DFT results

HSE06 ΔSCF on r²SCAN geometries run on amorphous InGaZnO4 (a-InGaZnO4), O atom (neighbours Ga at 1.96 Å (which has 5 O), Ga at 2.07 Å (5 O), In at 2.21 Å (5 O), In at 2.22 Å (6 O); 3.74 Å from the defect) at interstitial H (charge -1; as H on metal; nearest metals Ga at 1.7 Å, Zn at 1.8 Å, Ga at 2.9 Å, Zn at 2.9 Å and Ga at 3.2 Å) (remark: not checked against measurements; a learned potential made the glass; usually not the lowest form at this charge; without the cell's charged background, about 0.2 eV higher per unit of positive charge) finished: oxygen 1s core-level binding energy minus its mean value in the film without defects = -0.11 eV